Computed values

SrZr0.25Hf0.75O3 (space group Pnma), random alloy by r2SCAN meta-GGA -> E_f -3.6 eV atom⁻¹